DFT results

SnNaF5 in C2/c, #15 by r²SCAN -> volume 15 A^3/atom
CaPbB2O6 in R-3, #148 by r²SCAN -> theoretical density 5.20 g/cm³, energy relative to the most stable decomposition products -14 meV atom⁻¹, E_coh 5.76 eV/atom